Calculated properties

KCo$_4$Ga$_5$ (#129) by r2SCAN+rVV10 => atomic volume 17.1 Å³/atom
Ni$_{13}$FeO$_{14}$ (#12), neutral V$_{Ni}$ center, Ni-rich by r2SCAN+U => formation energy E$_f$ 0.72 eV
Pd$_{12}$AuSb$_3$ (#123) by r2SCAN => ρ$_{calc}$ 11.87 g/cm3, decomposition energy ΔE$_d$ (compound minus competing phases) 19 meV/atom, crystal binding energy relative to isolated atoms 4.09 eV/atom, DOS(E$_F$) 0.25 per eV per atom
YbGa3 (P63/mmc) by r2SCAN => ρ$_{calc}$ 8.38 g/cm3, decomposition energy ΔE$_d$ (compound minus competing phases) 30 meV/atom, crystal binding energy relative to isolated atoms 3.12 eV/atom, DOS(E$_F$) 0.72 per eV per atom
LiMg4GaF12 (I41md), (100) surface by r2SCAN => CO adsorption energy with the functional used in this calculation -0.76 eV, bond length of adsorbed CO 1.120 Å
In$_7$GaGe$_7$O$_{24}$(CO$_4$) (#1) by HSE06 => calculated band gap 3.45 eV
LiCuAl$_2$S$_4$ (#31) by r2SCAN => rigidity modulus 30 GPa, Young's modulus 78 GPa
ScNiGa$_5$ (#123) by r2SCAN => atomic volume 15.9 Å³/atom
BaPtSb (P213), (110) surface, slab: large by BEEF-vdW, on RPBE's structures => E$_{ads}$(H) from BEEF-vdW -0.18 eV, CO adsorption energy (BEEF-vdW) -1.06 eV, ΔΔE_ads(H − CO) from DFT with BEEF-vdW 0.88 eV
Zr$_2$Pt$_2$InSb (#115) by r2SCAN => atomic volume 21.7 Å³/atom
ordered Ga$_{0.5}$Al$_{1.5}$Te$_3$ (#4) by r2SCAN+rVV10 => ρ$_{calc}$ 4.59 g/cm3, decomposition energy ΔE$_d$ (compound minus competing phases) 7 meV/atom, crystal binding energy relative to isolated atoms 3.41 eV/atom
SiSeS (P21/c) by optB86b-vdW => ρ$_{calc}$ 3.09 g/cm3, decomposition energy ΔE$_d$ (compound minus competing phases) 7 meV/atom [measured: SiSeS (phase not stated): density 2.67 g/cm³ (orthorhombic, shock-synthesised, X-ray density)]
LiCo34BO36 (Pm) by r2SCAN+U => formation energy from the elements -1.29 eV/atom
Sn$_4$SbTe$_2$ (#166), non-spin-polarized by r2SCAN => formation energy from the elements -0.11 eV/atom
MgZn2F6 (P42/mnm) by PBEsol => atomic volume 11.4 Å³/atom
NH$_4$Cd$_2$ClF$_4$ (#59) by r2SCAN => compression modulus 55 GPa